Ti6C5S in C2/m / SevenNet-0 (machine-learned potential) / formation enthalpy -1.04 eV/atom
rhombohedral KCu3S2 in No. 166 / RPA@r2SCAN / formation enthalpy -0.49 eV/atom
SnSiO4 in P4122 / DFT (PBEsol) / formation enthalpy -2.00 eV/atom
TiVInC in P63mc / r2SCAN+rVV10 / formation enthalpy -0.65 eV/atom
orthorhombic TiPt3Au2 in No. 65 / rev-vdW-DF2 (remark: doubtful: it includes the strain energy of another functional's geometry) / formation enthalpy -0.47 eV/atom
tetragonal Tl4WO5 in No. 79 / DFT (PBEsol) / formation enthalpy -1.31 eV/atom
orthorhombic La4PtSeS2 in No. 74, ordering with Imma symmetry, 46% of pairs unlike / PET-MAD-S 1.6 (machine-learned potential) / formation enthalpy -2.11 eV/atom
Sn2HfS6, two-dimensional crystal / rSCAN (remark: doubtful: it includes the strain energy of another functional's geometry) / formation enthalpy -0.90 eV/atom
NbPtCu4 in F-43m / DFT-LDA (remark: doubtful: it includes the strain energy of another functional's geometry) / formation enthalpy -0.18 eV/atom
hexagonal Mn4C2PSe in No. 187 / DFT (PBEsol) / formation enthalpy -0.18 eV/atom
triclinic KAuSe2O8 in No. 2 / DFT-LDA (remark: doubtful: it includes the strain energy of another functional's geometry) / formation enthalpy -0.59 eV/atom
Ag2Cu3 in R-3m / AM05 / formation enthalpy 0.10 eV/atom
monoclinic In4Sn3PbTe4 in No. 6 / rVV10 / formation enthalpy -0.14 eV/atom
rhombohedral Ni3C / OFR2 (remark: doubtful: it includes the strain energy of another functional's geometry) / formation enthalpy 0.01 eV/atom; vs measured: Ni3C (hexagonal, R-3c): formation enthalpy 36 kJ/mol (298 K)
AuS2TaO7 in Cmcm / rev-vdW-DF2 / formation enthalpy -1.51 eV/atom
tetragonal MnFe2Ni in No. 123 / PET-OMat-S (machine-learned potential) / formation enthalpy 0.02 eV/atom